Crystal	Space group	System	Method	Remark	Result
ScTa3C4	R-3m	(01-18) surface	r2SCAN	-	r2SCAN energy change on adsorption of NH₃ without dissociation -1.02 eV
rubidium scandium sulfide Rb₃Sc₈S₁₂	P2/m, no. 10	(001) surface plane	r2SCAN	-	surface energy γ 0.2 J m⁻²
strontium lanthanum oxide Sr₃LaO₄	Pm3̄m, no. 221	-	r2SCAN+rVV10	-	D_calc 5.75 g/cm3; energy above the convex hull of competing phases 55 meV per atom; atomization energy per atom 5.70 eV atom⁻¹; density of states at the Fermi level 0.21 per eV per atom
barium copper protactinium selenide BaCu₃PaSe₅	C2/m, no. 12	-	r2SCAN	-	V/N 25 A^3/atom
ordered Ga₀.₅Al₁.₅O₃	Pna2₁, no. 33	-	r2SCAN	-	shear modulus 106 GPa; Young's modulus 274 GPa
K27NaLi4Si32	R3	-	r2SCAN	-	V/N 31 A^3/atom
Ge₆Si₆PoS₂₃	P1, no. 1	-	r2SCANh	-	computed E_gap 2.5 eV
LiCu2P	P-3m1	-	LDA	-	D_calc 5.60 g/cm3; energy above the convex hull of competing phases 43 meV per atom; density of states at the Fermi level 0.11 per eV per atom
NdIr2Si2	I4/mmm	(105) surface	r2SCAN	-	vacuum work function 3.9 eV
scandium vanadium carbide ScV₂C₂	R3̄m, no. 166	-	r2SCAN	-	ΔH_f -0.5 eV atom⁻¹
titanium tantalum carbide TiTa₂C₂	R3̄m, no. 166	-	r2SCAN	-	computed E_gap 0.0 eV
beryllium protactinium nitride Be₄PaN₄	P4/nbm, no. 125	-	r2SCAN	the magnetic order is undecided	magnetic moment 0.1 μ_B/atom
pseudobrookite magnesium dititanate (110)	-	-	PBEsol	-	ionization energy 6.7 eV
ZnBeSiO₄	R3̄, no. 148	-	HSE06	-	computed E_g (direct) 5.98 eV
Gd2S3	Pnma	-	HSE06	-	computed E_g (direct) 1.35 eV
scandium hafnium nitride Sc₁₃Hf₁₅N₂₉	Cm, no. 8	-	r2SCAN+rVV10	-	D_calc 9.24 g/cm3; energy above the convex hull of competing phases 9 meV per atom; atomization energy per atom 7.32 eV atom⁻¹; density of states at the Fermi level 0.19 per eV per atom